dissociative electron attachment to gas-phase ZrOCl yielding Cl⁻ and ZrO was studied in CCSD(T)//ωB97X-D3(BJ) (remark: not checked against measurements; some of this molecule's thresholds have a large triples correction; a ground state's spin is unsure), where its thermochemical threshold energy at 0 K equals 1.21 eV.
Within r2SCAN, carbon (C) [Fd-3m, no. 227] (under a constant hydrostatic pressure of 8 GPa, in shear on (111) along [11-2], other stresses relaxed, stress and strain counted from the hydrostatic state) is found to have a strain normal to the plane (at 1.4% shear strain) of 0.0 %, a strain normal to the plane (at 3.5% shear strain) of 0.1 %, a strain normal to the plane (at 7% shear strain) of 0.2 %, a strain normal to the plane (at 10.5% shear strain) of 0.4 %, a strain normal to the plane (at 14% shear strain) of 0.7 % and a strain normal to the plane (at 17.5% shear strain) of 1.1 %.
Within r²SCAN-D4//ωB97X-D3(BJ), the reaction Cr(CO)5(g) + e⁻ → Cr(CO)4⁺(g) + CO(g) + 2e⁻ (remark: a ground state's spin is unsure) is found to have a thermochemical threshold energy at 0 K of 9.55 eV.
The reaction O-H* + Ru(tmm)(CO)3 → O-Ru(CO)3(tmm·H)* (Ru(tmm)(CO)3 = tricarbonyl(trimethylenemethane)ruthenium) at a full inhibitor layer of trimethoxy(propyl)silane (bound by Si(nPr)(OMe)3 + H* → SiC5H13O2* + CH4O; 2.5 per nm²), less one molecule per cell, on amorphous HfO2 with 6.7 OH per nm² (1.19 nm² cell, gas at 10 Pa) was studied in transition-state theory on rev-vdW-DF2//r²SCAN+rVV10 (remark: not checked against measurements; one patch of a glass that a learned potential made; with estimated vibrations), where its Arrhenius activation energy of the reaction from the adsorbed state (250 °C) equals 1.41 eV, its log10 of the rate constant of the reaction from the adsorbed state in s⁻¹ (250 °C) equals -1.7 and its log10 of the reaction probability per collision (250 °C) equals -14.5.
Within CCSD(T)//ωB97X-D3(BJ), the gas-phase ligand-exchange reaction MoOF4 + SiH(CH3)3 → MoH(O)F3 + SiF(CH3)3 (remark: not checked against measurements) is found to have a reaction enthalpy at 298 K of -46.9 kJ/mol.
Within optB88-vdW//rev-vdW-DF2, the reaction SiH2CH2CHCH2* → CH2CHCH2* + SiH2* on Co/Si-terminated CoSi2(110) (remark: the same calculation in rev-vdW-DF2 missed its lab check; the barrier may be too low, as DFT didn't follow the whole path; a much lower path may exist) is found to have an activation barrier from the adsorbed reactant of 1.17 eV.
Within PBE0-D3(BJ)//ωB97X-D3(BJ), the gas-phase dissociation GaMeBr → GaBr + CH3 (remark: not checked against measurements) is found to have a bond dissociation energy at 0 K of 0.92 eV.
A Zn atom (bonded to 4 O; 2.39 Å from the defect) at interstitial H (charge +1; as a hydroxyl; nearest metals Zn at 2.4 Å, Ga at 2.5 Å, Zn at 2.6 Å, Zn at 2.8 Å and Zn at 2.9 Å) in non-crystalline In–Ga–Zn oxide with [In]:[Ga]:[Zn] = 1:3:6 was studied in HSE06 on r²SCAN geometries (remark: such values missed their lab check; a learned potential made the glass), where its quadrupole coupling C_Q of ⁶⁷Zn equals 30.8 MHz.